DFT results

polar orthorhombic HfO2 (space group #29), hafnium-site zirconium adjacent to oxygen-site nitrogen (ZrHf–NO), charge 0, spin 1/2, on the O site with 3 Hf at a mean 2.10 Å, about C1 symmetry, nucleus: Hf with 1 N at 2.10 Å and 6 O at 2.11 to 2.24 Å, 2.1 Å from the atom with the most spin by r²SCAN on HSE06 geometries (remark: the electron may be partly the host's own; the isotropic part lacks core polarization) => A_iso(¹⁷⁷Hf) -29.1 MHz, axial part (A∥ − A_iso)/2 of the ¹⁷⁷Hf hyperfine tensor 0.63 MHz
HfSiO4 (space group I41/amd), Al on Si's site next to Y on Hf's site, charge -1, spin 1/2, about Cs symmetry, nucleus: Hf with 8 O at 2.11 to 2.27 Å, 4.27 Å from the atom with the most spin by PBEsol on HSE06 geometries (remark: the isotropic part lacks core polarization) => A_iso(¹⁷⁷Hf) -2.11 MHz, axial part (A∥ − A_iso)/2 of the ¹⁷⁷Hf hyperfine tensor 0.17 MHz
ordered Hf0.5Zr0.5O2 (space group #7), interstitial hydrogen atom adjacent to hafnium-site gallium (H_i–Ga_Hf), polar orthorhombic phase, Hf and Zr in alternate (001) planes, charge -1, spin 1/2, about C1 symmetry, nucleus: Hf with 7 O at 2.05 to 2.25 Å, 3.39 Å from the atom with the most spin by PBEsol on HSE06 geometries (remark: this charge is never the stable one; the isotropic part lacks core polarization) => A_iso(¹⁷⁷Hf) 3.16 MHz, axial part (A∥ − A_iso)/2 of the ¹⁷⁷Hf hyperfine tensor 0.47 MHz
α-quartz GeO2 (space group P3121), Hf on Ge's site next to a vacancy of O, charge +1, spin 1/2, about C1 symmetry, nucleus: Hf with 5 O at 1.88 to 2.40 Å, part of the defect, 4.49 Å from the atom with the most spin by PBEsol on HSE06 geometries (remark: this charge is never the stable one; the isotropic part lacks core polarization) => A_iso(¹⁷⁷Hf) 1.14 MHz, axial part (A∥ − A_iso)/2 of the ¹⁷⁷Hf hyperfine tensor 0.04 MHz
monoclinic ZrO2 (space group #14), zirconium-site tantalum adjacent to zirconium-site hafnium (TaZr–HfZr), charge 0, spin 1/2, about C1 symmetry, nucleus: Hf with 7 O at 2.05 to 2.26 Å, part of the defect, 3.45 Å from the atom with the most spin by PBEsol on HSE06 geometries (remark: hardly checked against measurements for such a metal; the isotropic part lacks core polarization) => A_iso(¹⁷⁷Hf) 0.39 MHz, axial part (A∥ − A_iso)/2 of the ¹⁷⁷Hf hyperfine tensor -0.09 MHz
corundum (Al2O3), aluminum-site hafnium adjacent to aluminum-site hafnium (HfAl–HfAl), charge -1, spin 1/2, about Ci symmetry, nucleus: Hf with 6 O at 2.07 to 2.21 Å, part of the defect and with the most spin, mean of 2 alike by PBEsol on HSE06 geometries (remark: hardly checked against measurements for such a metal; the orbital term is left out, and may be large; the isotropic part lacks core polarization) => A_iso(¹⁷⁷Hf) 12.2 MHz, axial part (A∥ − A_iso)/2 of the ¹⁷⁷Hf hyperfine tensor -9.63 MHz
cubic Y2O3, yttrium-site hafnium adjacent to yttrium-site aluminum (HfY–AlY), charge 0, spin 1/2, on the Y site with 6 O at a mean 2.28 Å and the Y site with 6 O at a mean 2.28 Å, about C1 symmetry, nucleus: Hf with 6 O at 2.00 to 2.20 Å, part of the defect, 5.19 Å from the atom with the most spin by r²SCAN on HSE06 geometries (remark: hardly checked against measurements for such a metal; the isotropic part lacks core polarization) => A_iso(¹⁷⁷Hf) 14.7 MHz, axial part (A∥ − A_iso)/2 of the ¹⁷⁷Hf hyperfine tensor 0.20 MHz
beta-Si3N4, silicon-site hafnium adjacent to silicon-site hafnium (HfSi–HfSi), charge -1, spin 1/2, about C1 symmetry, nucleus: Hf with 5 N at 1.98 to 2.79 Å, part of the defect and with the most spin, mean of 2 alike by r²SCAN on HSE06 geometries (remark: hardly checked against measurements for such a metal; the orbital term is left out, and may be large; the isotropic part lacks core polarization) => A_iso(¹⁷⁷Hf) 38.3 MHz, axial part (A∥ − A_iso)/2 of the ¹⁷⁷Hf hyperfine tensor 15.2 MHz